Computed values

SOGGA run on AgCuZnGeTe4 (I-4, tetragonal), (001) plane strained biaxially by +2%, remaining dimensions unchanged finished: computed E_gap = 0.00 eV